Relaxed structures from a DFT study of amorphous Ti60B15N25; melt-quenched

They can include metastable forms, forms that only their symmetry keeps from distorting, and reference structures, such as a clean host or a free molecule. Many lattices were held, and may come from another functional. Learned potentials proposed many of the starting structures, and made any amorphous part.

A cell of the glass (21 B, 35 N and 84 Ti atoms), relaxed in PBEsol with its volume free:
140
Lattice="11.7927 0 0 0 11.7927 0 0 0 11.7927" pbc="T T T"
Ti 9.939 2.23 0.014
N 10.343 9.865 0.045
Ti 11.511 -0.001 0.221
N 5.099 9.605 0.18
N 5.399 3.882 0.357
N 7.24 7.468 0.38
N 0.9 7.56 0.432
Ti 3.166 3.909 0.527
Ti 5.871 5.922 0.511
Ti 10.7 7.641 0.519
Ti 8.406 9.11 0.585
Ti 3.778 11.034 0.738
Ti 7.546 3.543 0.79
Ti 1.045 5.666 0.753
N 11.684 1.86 1.003
B 1.557 11.077 1.013
Ti 4.076 8.205 1.064
N 7.58 10.858 1.117
Ti 8.556 6.129 1.392
Ti 1.861 1.43 1.451
B 9.654 3.952 1.597
B 10.652 5.418 1.61
Ti 7.185 0.948 1.7
B 2.396 9.715 1.652
N 3.724 2.288 1.793
Ti 11.071 9.952 1.913
Ti 0.145 3.6 2.048
N 1.947 4.624 2.247
Ti 5.901 10.194 2.17
Ti 5.348 3.284 2.279
N 5.28 6.749 2.28
Ti 1.502 7.924 2.413
B 9.343 8.385 2.449
Ti 10.066 1.534 2.475
Ti 6.997 7.815 2.522
Ti 3.644 5.686 2.609
B 3.599 9.84 2.848
Ti 4.229 0.726 2.996
Ti 8.534 10.459 3.11
N 5.965 1.736 3.328
Ti 10.755 6.928 3.287
Ti 1.671 11.01 3.336
N 8.457 0.745 3.388
Ti 2.75 3.149 3.362
N 2.027 1.198 3.489
Ti 4.599 7.985 3.734
Ti 7.723 2.76 3.823
N 4.459 4.298 3.805
Ti 9.943 4.378 3.779
Ti 6.284 5.408 3.793
N 2.906 6.83 3.986
Ti 1.27 5.598 4.137
B 6.719 9.425 4.163
N 0.516 7.616 4.279
Ti 0.21 2.019 4.409
Ti 6.729 0.325 4.497
Ti 11.422 9.533 4.588
Ti 4.978 2.678 4.94
N 8.252 4.367 4.887
Ti 8.931 8.157 4.89
Ti 4.726 10.307 4.902
Ti 2.252 8.535 4.954
Ti 9.569 0.333 5.121
N 9.472 10.083 5.116
Ti 2.647 0.817 5.344
N 1.482 10.378 5.443
Ti 6.303 7.677 5.741
Ti 3.639 6.052 5.847
N 5.614 5.866 5.882
N 1.384 5.337 6.103
Ti 9.192 5.716 6.069
B 4.139 8.481 6.116
B 6.786 2.085 6.217
Ti 0.095 7.115 6.215
Ti 7.661 10.24 6.179
Ti 6.758 4.394 6.288
Ti 9.021 2.906 6.358
Ti 2.455 3.492 6.374
Ti 11.543 4.108 6.397
N 3.8 1.928 6.49
B 0.852 1.958 6.493
B 0.967 9.365 6.595
Ti 0.298 11.555 6.641
Ti 5.257 0.445 6.71
B 7.706 0.717 6.68
B 10.94 1.752 6.699
N 9.864 7.492 6.778
Ti 10.295 9.473 7.017
Ti 3.017 10.404 7.036
N 9.869 4.488 7.508
Ti 8.062 7.916 7.749
Ti 4.889 2.99 7.765
Ti 2.591 7.941 7.828
Ti 5.467 9.226 7.848
Ti 9.56 0.381 7.911
Ti 2.428 1.118 7.955
B 0.996 2.923 7.979
B 3.608 4.748 8.051
N 3.441 6.185 8.063
N 6.424 4.263 8.244
Ti 1.472 5.326 8.189
Ti 5.523 6.187 8.2
N 11.017 10.785 8.384
Ti 10.497 6.271 8.469
Ti 7.169 2.078 8.642
Ti 8.242 4.797 8.688
Ti 10.593 3.201 8.918
Ti 1.106 10.053 8.891
Ti 7.533 10.75 8.907
N 2.902 11.173 8.98
Ti 4.772 0.346 9.245
N 0.95 2.163 9.262
Ti 11.421 0.615 9.548
Ti 2.938 3.109 9.583
N 5.715 10.203 9.554
N 5.052 2.33 9.668
N 2.17 8.412 9.782
B 9.012 1.487 9.851
Ti 10.308 9.455 9.925
B 0.199 4.895 10.027
Ti 3.756 9.667 10.068
Ti 5.818 4.24 10.195
Ti 3.437 6.604 10.189
Ti 0.623 7.139 10.198
N 5.415 6.257 10.267
N 10.39 7.202 10.319
B 8.366 3.24 10.413
Ti 8.417 7.015 10.425
B 1.83 5.005 10.526
Ti 2.203 0.346 10.635
Ti 5.971 8.227 10.636
B 7.919 4.911 10.956
Ti 0.719 2.922 11.126
B 7.791 1.701 11.165
Ti 10.134 4.964 11.239
Ti 6.236 11.125 11.305
N 2.64 2.177 11.388
Ti 8.93 11.518 11.41
Ti 4.793 1.943 11.642
Ti 1.406 9.303 11.561

A cell of the glass (21 B, 35 N and 84 Ti atoms), relaxed in PBEsol with its volume free:
140
Lattice="11.8275 0 0 0 11.8275 0 0 0 11.8275" pbc="T T T"
Ti 7.905 2.399 0.066
N 7.506 7.087 0.202
Ti 2.898 2.175 0.316
Ti 0.929 4.323 0.282
Ti 9.107 8.435 0.347
Ti 11.008 10.849 0.333
Ti 3.983 8.548 0.375
N 11.315 0.961 0.506
Ti 4.567 11.296 0.512
N 0.184 6.27 0.809
Ti 3.449 5.535 0.862
Ti 6.55 8.751 0.893
B 6.928 4.273 1.07
N 4.072 3.535 1.201
N 1.346 2.681 1.474
Ti 11.398 8.203 1.453
N 0.681 10.192 1.491
B 8.49 4.358 1.603
Ti 10.349 5.561 1.662
N 2.818 7.399 1.661
Ti 1.034 0.596 1.836
B 9.651 3.213 1.832
B 9.211 10.428 1.764
Ti 7.295 11.721 1.822
Ti 5.211 1.895 1.855
Ti 9.849 0.901 1.987
Ti 7.558 6.351 2.232
N 9.537 7.334 2.207
Ti 5.293 4.46 2.517
Ti 2.232 9.215 2.509
N 5.35 11.799 2.456
Ti 1.26 6.304 2.579
Ti 11.678 3.103 2.696
Ti 2.667 3.549 2.734
Ti 4.53 7.246 2.715
Ti 7.643 2.724 2.831
N 6.461 8.14 2.834
Ti 8.365 8.733 3.193
Ti 11.236 10.133 3.179
Ti 3.471 0.064 3.291
N 11.404 5.205 3.343
Ti 5.512 9.933 3.289
N 8.215 0.875 3.382
B 0.579 8.221 3.599
N 5.907 2.809 3.665
N 1.448 11.817 3.711
N 5.581 5.889 3.783
Ti 9.544 4.565 4.034
Ti 10.559 7.128 4.068
Ti 6.321 0.712 4.233
Ti 11.444 0.513 4.412
Ti 8.821 11.016 4.357
N 9.886 9.154 4.495
Ti 9.48 1.979 4.642
N 11.651 2.583 4.634
B 3.66 9.723 4.592
Ti 1.779 1.869 4.734
N 2.658 3.672 4.808
Ti 0.839 4.558 4.76
Ti 4.4 2.613 4.912
Ti 6.636 4.563 4.893
Ti 3.787 5.412 4.877
B 8.229 6.349 4.931
Ti 6.194 7.468 4.899
Ti 1.988 7.817 5.203
B 6.856 9.835 5.265
Ti 1.734 10.779 5.383
B 5.144 9.603 5.532
Ti 11.33 9.379 5.912
Ti 4.072 11.764 5.884
B 9.527 6.228 6.001
Ti 8.682 8.474 6.004
N 5.65 1.08 6.096
B 1.908 5.976 6.426
B 4.891 4.195 6.49
B 5.512 5.794 6.5
B 7.892 10.522 6.468
Ti 11.378 2.631 6.564
Ti 8.854 3.945 6.612
N 1.429 9.142 6.634
N 9.427 2.046 6.708
Ti 7.44 1.701 6.834
Ti 11.526 5.521 6.836
Ti 9.667 0.029 6.912
Ti 2.632 3.826 6.931
B 6.535 3.948 7.072
Ti 3.466 9.425 7.133
N 2.695 11.302 7.328
N 9.518 5.634 7.382
Ti 7.491 6.125 7.438
Ti 6.263 8.697 7.354
Ti 1.935 1.281 7.479
Ti 3.785 6.756 7.482
N 11.105 10.687 7.528
Ti 4.986 2.228 7.634
Ti 6.224 11.379 7.588
Ti 1.075 7.741 8.04
N 8.077 7.984 7.997
B 1.631 5.528 8.061
B 10.836 9.367 8.099
Ti 10.037 7.385 8.234
Ti 1.09 10.548 8.381
B 11.794 1.418 8.498
N 4.706 8.389 8.51
Ti 5.028 4.788 8.709
Ti 9.552 2.138 8.788
Ti 8.485 9.826 8.783
B 8.06 0.437 8.955
B 0.236 5.806 8.999
Ti 0.547 3.531 9.144
Ti 7.228 3.382 9.194
Ti 9.84 4.752 9.153
Ti 3.548 11.532 9.329
Ti 10.552 11.477 9.44
N 5.266 2.914 9.529
N 7.056 11.252 9.466
Ti 3.28 2.575 9.554
B 6.845 5.516 9.664
Ti 3.18 8.42 9.715
N 11.179 1.751 9.803
Ti 5.62 9.803 9.881
Ti 2.609 5.382 10.032
Ti 7.624 7.513 9.972
Ti 5.887 1.063 10.191
Ti 11.303 8.945 10.239
N 8.902 3.392 10.405
N 0.402 10.821 10.395
Ti 0.905 0.952 10.613
N 1.84 3.259 10.676
N 9.646 10.035 10.732
N 3.761 10.076 10.83
Ti 11.005 6.39 10.87
N 3.555 6.894 11.031
Ti 8.136 11.154 11.195
Ti 5.349 3.709 11.419
Ti 8.287 5.225 11.375
Ti 5.596 6.436 11.411
Ti 10.529 2.691 11.525
Ti 1.844 10.23 11.628
Ti 1.643 7.302 11.767

A cell of the glass (21 B, 35 N and 84 Ti atoms), relaxed in PBEsol with its volume free:
140
Lattice="11.7972 0 0 0 11.7972 0 0 0 11.7972" pbc="T T T"
B 0.904 1.196 0.02
N 10.75 4.407 0.008
N 6.203 8.739 0.087
Ti 1.055 4.801 0.182
Ti 8.678 3.709 0.266
Ti 5.793 4.138 0.389
Ti 1.717 10.818 0.5
N 7.305 11.613 0.517
Ti 2.335 8.092 0.633
B 10.975 1.425 0.663
B 0.935 2.705 0.833
N 9.36 9.472 0.8
Ti 10.523 6.221 0.945
N 3.586 11.569 0.983
Ti 2.983 1.734 1.054
Ti 4.597 9.746 1.123
Ti 5.617 0.423 1.332
Ti 3.58 5.831 1.299
Ti 5.931 7.263 1.476
Ti 8.748 1.101 1.586
B 5.139 2.553 1.586
Ti 7.38 9.909 1.578
B 6.971 2.529 1.774
Ti 10.694 10.827 1.803
Ti 10.952 3.525 1.96
N 9.356 4.824 1.974
Ti 7.826 6.014 2.04
B 4.032 3.79 2.136
Ti 0.603 1.069 2.375
Ti 9.577 8.45 2.468
N 0.968 10.869 2.452
N 5.877 9.007 2.637
N 2.5 7.225 2.738
N 11.17 7.25 2.71
Ti 0.862 8.838 2.653
Ti 0.902 6.063 2.852
Ti 2.931 11.264 2.907
Ti 1.894 3.447 2.956
N 2.434 1.415 3.07
Ti 8.602 3.557 3.342
Ti 5.949 4.108 3.273
Ti 4.098 8.28 3.285
Ti 4.258 1.892 3.475
N 10.659 9.771 3.492
N 0.121 2.558 3.608
Ti 9.958 5.898 3.62
Ti 5.752 10.662 3.726
Ti 7.224 1.395 3.82
Ti 3.605 5.489 3.904
B 5.848 6.411 3.867
Ti 7.199 8.247 4.069
Ti 10.303 1.571 4.41
N 1.679 5.068 4.419
Ti 8.94 10.697 4.491
Ti 0.286 10.95 4.476
N 5.653 2.552 4.584
Ti 11.72 4.132 4.697
Ti 11.206 8.233 4.695
N 9.374 7.269 4.948
N 7.054 11.567 5.03
Ti 2.026 1.373 5.117
N 8.603 2.449 5.082
Ti 2.127 7.274 5.132
B 5.429 5.332 5.224
Ti 7.722 5.976 5.351
Ti 3.505 10.474 5.558
Ti 5.442 0.867 5.731
B 1.295 9.324 5.739
Ti 6.949 3.361 5.801
Ti 4.976 7.633 5.761
N 0.361 0.747 5.864
Ti 4.232 3.356 5.953
B 3.969 5.682 6.124
Ti 8.135 0.962 6.376
Ti 10.651 6.166 6.399
B 11.514 9.698 6.423
Ti 1.862 4.889 6.513
B 7.033 7.78 6.533
Ti 9.198 8.614 6.496
Ti 6.564 10.112 6.512
Ti 9.555 3.703 6.626
N 11.654 4.294 6.612
Ti 10.544 11.714 6.634
B 2.637 8.851 6.825
N 7.716 4.654 7.042
N 4.803 11.297 6.993
B 8.7 10.747 7.101
Ti 1.335 11.123 7.248
Ti 0.079 2.189 7.425
B 5.754 2.367 7.465
Ti 0.654 7.989 7.494
Ti 5.68 5.128 7.6
Ti 3.635 1.01 7.759
Ti 8.233 6.298 7.994
Ti 3.356 6.902 7.951
N 10.105 5.788 8.246
Ti 4.137 10.014 8.374
Ti 6.343 0.287 8.454
N 11.498 0.341 8.51
Ti 0.005 4.804 8.529
Ti 6.132 7.945 8.548
N 2.002 5.514 8.602
N 6.199 9.918 8.651
Ti 10.953 10.1 8.67
B 10.102 3.174 8.813
Ti 7.779 3.412 8.751
Ti 2.319 3.376 8.937
N 2.703 11.351 8.877
Ti 9.389 0.929 9.022
Ti 8.187 9.729 8.967
N 4.946 6.431 9.156
Ti 10.138 7.646 9.181
N 0.136 8.472 9.463
Ti 1.468 0.892 9.623
Ti 5.266 2.937 9.594
N 7.879 7.521 9.567
Ti 1.749 9.698 9.737
N 7.737 11.678 9.796
Ti 1.244 6.8 10.045
Ti 3.727 5.221 10.21
Ti 9.914 5.301 10.225
Ti 6.685 5.676 10.265
N 7.057 3.612 10.638
Ti 3.937 0.084 10.714
B 3.414 2.585 10.73
Ti 11.306 2.85 10.654
Ti 6.21 10.378 10.718
Ti 11.258 11.723 10.771
Ti 4.577 7.69 10.861
B 3.499 9.616 10.976
Ti 7.151 1.491 11.056
B 1.749 2.705 11.108
N 10.137 7.133 11.088
B 9.626 1.445 11.334
Ti 8.908 10.949 11.291
N 2.539 6.318 11.445
Ti 11.109 8.947 11.412
Ti 8.255 8.048 11.469
B 4.834 2.084 11.637
N 5.155 5.944 11.743
